## (10-11) Ba2P surface [R-3m, no. 166], film 11.7 angstroms in thickness
MS2 results
density of states within about 0.2 eV of the Fermi energy: 0.469 states/eV per atom

## (110) ordered Ta0.25Nb0.75 surface [Fm-3m, no. 225], film 4.7 angstroms in thickness
WC results
density of states within about 0.2 eV of the Fermi energy: 1.411 states/eV per atom

## titanium dioxide, (100) slab, ≈14 Å thick, O → Se substitution at the outermost O sites
rVV10 results
density of states within about 0.2 eV of the Fermi energy: 0.341 states/eV per atom

## (001) YbSi surface [Cmcm, no. 63], film 9.6 angstroms in thickness
r²SCAN results
density of states within about 0.2 eV of the Fermi energy: 0.241 states/eV per atom